DFT results

compound; case; theory; remark; outward kinetic energy left to the Al once it has escaped (estimated after a recoil of 18.23 eV) [eV]; outward kinetic energy left to the Al once it has escaped (estimated after a recoil of 19.23 eV) [eV]
AlN(0001), with three F for every four top Al atoms; recoil ejection of Al from the surface, kick along the outward normal to the Al atom, which has 3 Al-N and 2 Al-F bonds to the surface and lies 1.69 Å below the highest atom, 1.00 nm² cell at 0 K; r2SCAN molecular dynamics; not checked against measurements; 1.71; 2.93